crystal  symmetry  case  functional  remark  result
(2×1)-reconstructed Si(100) surface with each dimer atom capped by a single H  -  band of the umbrella of CH3 bonded to N (2 modes per cell) at the reacting site after the step Si-H* + Mo(NtBu)2(NMe2)2 → Si-Mo(NtBu)2(NMe2)* + HNMe2, cell area 1.2 nm²  GGA-PBEsol  not checked against measurements; the product may have lower forms  out-of-plane IR intensity per cell 0.7 km/mol
hydroxylated hexagonal La2O3(0001) surface with 10.0 OH/nm²  -  reaction O-ZrCl3* + H2O → O-ZrCl2(OH)* + HCl (co-reactant's ligand exchange; following O-H* + ZrCl4 → O-ZrCl3* + HCl; the grafted Zr is bonded to one O and two OH of the surface), 1.20 nm² surface cell  rev-vdW-DF2//r2SCAN+rVV10  r2SCAN+rVV10 missed its lab check on barriers; the barrier may be largely the molecule's release from another site  Ea from the adsorbed state 1.05 eV; ΔETS with reactants at infinite separation as reference 0.18 eV; ΔE‡_rev (referenced to an intermediate) 0.22 eV; Ea,overall incl. desorption (largest energy increase from any state to a later one) 1.45 eV
bromellite (beryllium oxide)  -  O vacancy, net spin moment: 1 μB for charge -3, 0 μB for charge -4, metastable defect configuration for charge -3  HSE06 hybrid DFT  one charge is never the lowest (negative U); the same atoms are lower as another defect; an unsure charge correction; such energies were too low in their lab check  vertical absorption energy for exciting an electron from the defect at charge -4 to the conduction band 2.80 eV; vertical luminescence energy for valence-band hole capture, initial defect charge -4 6.76 eV
theta-alumina  -  Ga–Hf defect pair (Ga_Al–Hf_Al), energetically preferred configuration in each charge state  HSE06 hybrid DFT  not checked against measurements  min eig(Pij), elastic dipole tensor, q = -1, EF − E_VBM = 0 (positive for expansion) 10.9 eV; intermediate principal value of the elastic dipole tensor (positive = expansive) for charge state -1, Fermi level at the VBM 14.7 eV; highest elastic dipole principal value for the defect with charge -1, Fermi level at the top of the valence band (expansion positive) 28.7 eV
a free-standing (101) film of 8 cation layers cut from non-polar orthorhombic (Pbcn) Hf0.5Zr0.5O2  -  indexed on a 4.9 × 5.7 × 5.2 Å cell, Hf and Zr in alternate planes, with 2 H2O taken up on each face per 41 Å² cell  one-shot HSE06 on r2SCAN+rVV10 orbitals and geometries  not checked against measurements; the bare film is only metastable; it may have no barrier to the lower form; sensitive to the arrangement of H; only metastable  IE shift vs. bare film (from bulk Ev, avg. of both faces) -0.28 eV
beta-silicon nitride  -  P–Ti defect pair (P_Si–Ti_Si), charge 0, spin 1/2, about C1 symmetry, nucleus: P with 4 N at 1.58 to 1.67 Å, part of the defect, 3.01 Å from the atom with the most spin  HSE06 hybrid DFT  the isotropic part lacks core polarization  isotropic ³¹P hyperfine coupling constant 110 MHz; ³¹P anisotropic hyperfine coupling constant b (A∥ = a + 2b) 5.17 MHz
tetragonal germanium dioxide  -  Cr incorporated on the Ge sublattice, charge 0, spin 1, about D2h symmetry, nucleus: O with 3 Ge at 1.87 to 1.91 Å, 3.45 Å from the atom with the most spin, mean of 4 alike  r2SCAN on HSE06 geometries  -  ¹⁷O nuclear quadrupole coupling e²Qq/h 7.78 MHz; Voronoi spin population of the atom 0.003 electrons
AlClI* → AlI* + Cl* on Al/Cu-terminated η2-CuAl(001) (axes b < c < a)  -  -  rev-vdW-DF2  this method puts whole depositions too far uphill  ΔE of reaction with adsorbates at infinite separation -0.05 eV
a-In–Ga–Zn–O with cation ratio In:Ga:Zn = 1:1:2  -  Zn atom (bonded to 4 O; 3.75 Å from the defect) at an O vacancy with one H 3.4 Å away (charge -1; as H on metal; the missing O was bonded to 1 Ga and 3 Zn; the metals nearest to the vacant site are Zn at 1.5 Å, Ga at 1.6 Å, Zn at 2.8 Å, Zn at 3.3 Å and Zn at 3.4 Å)  LAK on r2SCAN geometries  such values missed their lab check; a learned potential made the glass; metals trap two of the electrons, and in HSE06 such forms are almost never as stable as charge +1  ⁶⁷Zn quadrupole coupling C_Q (eQV_zz/h) 20.6 MHz
titanium disilicide  Cmcm  Mn diffusion via vacancies, substituting for Ti, with an Ti vacancy partner, cell setting a < c < b  r2SCAN meta-GGA  not checked against measurements; an upper bound; activation energies built on it missed their lab check  Em along [100] 4.69 eV; upper bound on the migration barrier within the (010) plane 5.08 eV; upper bound on the barrier to 3D long-range migration, Em 6.61 eV; highest transition-state energy among the impurity hops, referenced to the ground-state impurity–vacancy complex 3.30 eV
W(001)/o-Hf0.5Zr0.5O2/W(001) heterostructure with excess O at an areal density of 6.0 nm⁻²  -  added O atom (bonded to 2 Zr at 2.04 to 2.06 Å and 1 W at 2.07 Å; 1.9 Å into the orthorhombic Hf0.5Zr0.5O2 from the electrode's outer plane that the polarization points towards) at interstitial O (1.9 Å into the orthorhombic Hf0.5Zr0.5O2 from the electrode's outer plane that the polarization points towards) in a stack  r2SCAN meta-GGA  one small model of the interface; the stack has a lower, rebuilt form; includes a wider rearrangement of the stack  ground-state atoms-in-molecules (AIM) charge on O -1.28 e; number of electrons gained by the core-ionized atom in bands within ~1 eV of EF -0.02
wurtzite gallium nitride  -  P–N defect pair (P_N–N_i), charge 0, spin 1/2, about Cs symmetry, nucleus: N with 1 P at 1.61 Å and 3 Ga at 1.89 to 2.18 Å, part of the defect, 1.61 Å from the atom with the most spin  HSE06 hybrid DFT  -  ¹⁴N HFC principal value Aii (lowest in magnitude) -2.52 MHz; intermediate-magnitude principal value of the ¹⁴N hyperfine tensor -2.85 MHz; largest-magnitude principal value of the ¹⁴N hyperfine tensor 23.6 MHz; core contribution to A_iso(¹⁴N) -8.60 MHz
an extra Ni atom in amorphous Y2O3  -  charge +1, mean over cells  r2SCAN meta-GGA  a learned potential made the glass  Bader atomic charge of Ni at the TS of the hop 0.60 e; total magnetisation at the diffusion saddle point 1 μB; closest-atom distance from Ni in the transition-state configuration for migration 1.83 Å; E_strain of the glass (transition state of migration) 0.07 eV
slab of Pca2_1 Hf0.5Zr0.5O2(111) in contact on both sides with the (111) surface of short-circuited platinum electrodes  -  6 cation planes thick, ordered alloy, fcc Pt strained to fit the film, abrupt single-domain model, polarization counted from cubic fluorite, polarized from bottom to top, with one O vacancy just under cation plane 3 from the bottom (by its place in the cubic fluorite), on a site that is threefold in the bulk, one per 45 Å², neutral cell  r2SCAN+rVV10  not checked against measurements; an electrode reconstructed; the defect may be spread over several sites  number of electrons accepted from the defect by the atoms of the bottom electrode itself, from Bader charge analysis 0.99; excess Bader electron count due to the defect, summed over the top electrode's own atoms 0.00
P on a Si site at the Si-terminated NiSi2(111)/N-terminated TiN(111) coincidence interface  -  areal solute density 1/0.88 nm⁻², commensurate 7:12 surface cells, θ = 10.9°, ε(TiN) = -2.8%, -2.8%  RPBE  not checked against measurements; an idealized interface, with no sites tried inside the TiN  energy change on moving the solute from a substitutional site in bulk NiSi2 to the most stable segregation site -0.63 eV
the reaction Co(acac)2* → Co(acac)* + acac* on Co/Si-terminated CoSi(100) precovered with 3.8 I per nm²  -  1.56 nm² cell, acac: acetylacetonate  harmonic transition-state theory on rev-vdW-DF2  this method missed its lab check on clean surfaces' barriers; a pose with a barely broken bond is lower; an adsorbed state may be short-lived; the surface itself rearranges; the search may have missed a lower arrangement of the layer; a lower path may have been missed; only an estimate, as no saddle converged; may be too fast, as any rise to the separated fragments isn't counted  log10(kf/s⁻¹) at 200 °C 8.1; log10(kf/s⁻¹) at 300 °C 9.0; log10(kf/s⁻¹) at 400 °C 9.5
an O vacancy with added H near the interface of Al2O3 on 4H-SiC(0001)  -  0.8 Å into the amorphous Al2O3 from interface 1, the Si face, (0001), of 4H-SiC against Al2O3  r2SCAN meta-GGA  one site in one model; includes a wider rearrangement of the stack; involves a charge that breaks a bond of the interface's own; not checked against measurements  binding energy (positive if bound) relative to interstitial H 4.6 Å into the amorphous Al2O3 (Fermi level at mid-gap of 4H-SiC) -0.35 eV; binding energy (positive if bound) relative to interstitial H 4.6 Å into the amorphous Al2O3 (Fermi level at the CBM of 4H-SiC) -2.64 eV
HfO2 in the orthorhombic Pbcn structure with 6.25% Si and 6.25% Sn substitution on the cation sublattice  -  zero stress, one Hf28Si2Sn2O64 special quasirandom structure (SQS)  r2SCAN meta-GGA  not checked against measurements  shortest pseudocubic lattice parameter 4.866 Å; intermediate pseudocubic lattice parameter 5.162 Å; length of the longest pseudocubic cell edge 5.668 Å
Pt(111) (clean surface)  -  C atom (in C6H18HfN3; bonded to 3 H and N; one of 6 alike) of the adsorbed product of the step Hf(NMe2)4 → Hf(NMe2)3* + NMe2*, coverage 0.94 × 10¹⁴ cm⁻²  r2SCAN ΔSCF on r2SCAN+rVV10 geometries  its lab check passed, but had no case like this; the program warned about the relaxation's electronic state; the product may have lower forms; the hole is probably overscreened in this small cell; a charge-transfer final state, so the main line may lie higher  C 1s core-level binding energy (CLBE, Fermi-level reference, aligned to one measured peak) 285.63 eV
AlH2(EtCp) adsorbed on Al-terminated Ni2Al3(10-11)  -  -  rev-vdW-DF2  an adsorbate's ring lies on the surface, and has nearly left its metal  largest Al-H bond length inside the adsorbate 1.74 Å
GaSb  F-43m  in tension along [211], other stresses relaxed  r2SCAN meta-GGA  -  transverse strain ε⊥ orthogonal to [01-1] and the load under an applied tensile strain of 1% -0.2 %; transverse strain ε⊥ orthogonal to [01-1] and the load under an applied tensile strain of 2.5% -0.4 %; transverse strain ε⊥ orthogonal to [01-1] and the load under an applied tensile strain of 5% -0.8 %; transverse strain ε⊥ orthogonal to [01-1] and the load under an applied tensile strain of 7.5% -1.3 %; transverse strain ε⊥ orthogonal to [01-1] and the load under an applied tensile strain of 10% -1.8 %; transverse strain ε⊥ orthogonal to [01-1] and the load under an applied tensile strain of 12.5% -2.2 %
wurtzite ZnO  P63mc  Re on Zn's site, net spin 2 μB at charge +3 and 3 μB at charge +2  r2SCAN + one-dimensional multiphonon theory with HSE06 coupling  from an extrapolated curve; such values missed their lab check badly, and real capture can be far faster  direct multiphonon electron capture cross-section at 300 K, charge state +3 7.9e-16 cm²
Si-O hydrolysis step in acidic wet etching of SiO2 (modeled by the Si(OH)F2-OSiH3 cluster) with aqueous H3O⁺  -  associative pathway, 6 additional explicit waters, etchant concentration 1 mol/L  ωB97M-V/SMD//B3LYP-D4  this method missed its lab check; the change with temperature is unreliable; probably too high, as the hydronium must stay beside the bond  Δ‡G at 80 °C (greatest increase from the reactants or any preceding local minimum) 72.5 kJ mol⁻¹; log10 of the Eyring rate constant per bond (s⁻¹) at 80 °C and 1 M etchant 2.1; Δ‡G at 160 °C (greatest increase from the reactants or any preceding local minimum) 90.8 kJ mol⁻¹; log10 of the Eyring rate constant per bond (s⁻¹) at 160 °C and 1 M etchant 2.0
Y interstitial in a-Ta2O5  -  midgap Fermi level  DD-PBE0 on r2SCAN geometries  not checked against measurements; a learned potential made the glass  energetically favoured charge state 3 e
(CH3)3CNH2 on Mo(110) with 5.3 preadsorbed I atoms per nm²  -  surface cell area 1.12 nm²  RPBE//rev-vdW-DF2  the same calculation in rev-vdW-DF2 missed its lab check on clean surfaces  binding energy to the surface (negative if bound) 0.65 eV; ΔE_ads relative to the clean surface (positive = weaker adsorption) 1.01 eV
amorphous In-Ga-Zn oxide (In:Ga:Zn = 4:2:3)  -  O atom (bonded to 3 In; 3.14 Å from the defect) at an O vacancy with one H 3.7 Å away (charge -1; as H on metal; the missing O was bonded to 1 In, 1 Ga and 2 Zn; the metals nearest to the vacant site are Zn at 1.6 Å, In at 2.0 Å, In at 2.2 Å, Zn at 2.3 Å and Ga at 3.0 Å)  r2SCAN meta-GGA  such values missed their lab check; a learned potential made the glass; it may ionize in a larger cell; metals trap two of the electrons, and in HSE06 such forms are almost never as stable as charge +1  C_Q (e²qQ/h) of ¹⁷O 5.81 MHz; quadrupolar asymmetry parameter ηQ 0.21
bilayer of HfSSe (S-Hf-Se from the bottom) on HfSSe (Se-Hf-S from the bottom) sliding from AcB CaB to AcB AbC stacking  -  stacking written from the bottom layer up, anion sites capitalized  rev-vdW-DF2  not checked against measurements  lattice parameter fixed to that of the isolated monolayer 3.675 Å; electrostatic potential step change (top − bottom, in vacuum) 48.1 mV; switchable 2D polarization (half the absolute change in out-of-plane dipole moment per unit area) 0.213 pC/m; monolayer 2D elastic constant C11 77.6 N/m; monolayer 2D elastic constant C12 14.8 N/m
Ir(111) (clean)  -  band of the Ir-H stretch of IrH bonded to 9 Ir and Si (one mode per cell) at the reacting site after the step SiH2Cl* → SiH2* + Cl* (earlier: SiH2Cl2 dissociates at its bond to Cl), cell area 1.0 nm²  r2SCAN+rVV10  one H had left the Si atom beforehand, which the equation doesn't show; the product may have lower forms  mean length of the bonds involved in the stretch 1.599 Å; longitudinal interatomic force constant (Cartesian IFC) of the bond 15.2 eV/Å²
a-In–Ga–Zn–O with cation ratio In:Ga:Zn = 4:1:1  -  O atom (bonded to 4 In at 2.06 to 2.35 Å) (the lower in coupling of 2 such), defect-free quenched configuration #5  r2SCAN meta-GGA  such values missed their lab check; a learned potential made the glass  C_Q (e²qQ/h) of ¹⁷O -3.11 MHz; quadrupolar asymmetry parameter ηQ 0.65
one Re atom on free-standing monolayer 1H-MoS2 with Nb in place of one Mo  -  where it lands, in a periodic sheet of 81 atoms  r2SCAN+rVV10  -  HOMO energy relative to the vacuum level on the atom's side -5.20 eV; LUMO energy relative to the vacuum level on the atom's side -4.53 eV
amorphous GeSe2 network  -  one CO molecule, single-cell bottleneck, center-to-nearest-atom distance 2.36 Å in the pristine glass, closest approach 3.06 Å between O and Se  r2SCAN+rVV10  a learned potential made the glass; one of the path's saddles is unconfirmed, so the barrier may be too low  length of the diffusive jump over the energy barrier 4.8 Å; largest shift in position of a glass atom from before to after the hop 0.9 Å; hopping barrier for that one jump from its shallower minimum, using coarser settings 0.29 eV; Em of that single hop from its lower-energy site (coarser settings) 0.62 eV
the reaction Al(CH3CH(CH2)CH3)2(EtCp)* → Al(CH3CH(CH2)CH3)(EtCp)* + CH3CH(CH2)CH3* on Al/Ir-terminated IrAl(110)  -  -  optB88-vdW//rev-vdW-DF2  the same calculation in rev-vdW-DF2 missed its lab check; an adsorbate's ring lies on the surface, and has nearly left its metal; only an estimate, as no saddle converged  barrier height from the adsorbed reactant to the transition state 0.56 eV